{"formula": "triclinic WNb₅Li₅O₁₈", "sg": "P1, No. 1", "xc": "r2SCANh", "E_f [eV atom⁻¹]": -2.69}
{"formula": "tetragonal PtKSi₂P", "sg": "I4mm, No. 107", "xc": "DFT-PBEsol", "E_f [eV atom⁻¹]": -0.41}
{"formula": "trigonal MoHfTe₂S₂", "sg": "P3̄m1, No. 164", "xc": "rev-vdW-DF2", "E_f [eV atom⁻¹]": -0.94}
{"formula": "tetragonal AlSb", "sg": "P4̄2₁m, No. 113", "xc": "r2SCAN+rVV10", "E_f [eV atom⁻¹]": -0.06, "experiment": "AlSb (cubic, F-43m): formation enthalpy = -50.2 kJ/mol (298 K)"}